Computed values

compound; space group; theory; avg. distance from Pt to its 6 NNs [Å]
Pt3Zn2O8; No. 12; DFT (r2SCAN); 2.027